Simulation summary

We ran HSE06 on RbTaF3 [Pm-3m, #221] ((001) plane strained biaxially by -1.5%) and found that its density of states within about 0.2 eV of the Fermi energy is 0.746 states/eV per atom and its average in-plane stress (tensile positive) is -0.061 GPa. When TiTaAlC [P-3m1, #164] is calculated with BEEF-vdW, the density of states within about 0.2 eV of the Fermi energy is 0.287 states/eV per atom and the ΔE (vs. P63mc phase) is 32.18 meV per atom. We ran LDA on TiMoS3Te [P3m1, #156] (under an applied pressure of 4 GPa) and found that its density of states within about 0.2 eV of the Fermi energy is 0.772 states/eV per atom and its maximum local spin moment is 0.000 μ_B. We ran HSE06 on Sr2AgHg [Amm2, #38] and found that its density of states within about 0.2 eV of the Fermi energy is 0.592 states/eV per atom, its average Fermi velocity is 5.169 10⁵ m/s, its VRH shear modulus G is 11.28 GPa, its Hill Young's modulus EH is 29.64 GPa, its νH is 0.314 and its polycrystalline longitudinal elastic wave velocity vl is 2.645 km s⁻¹.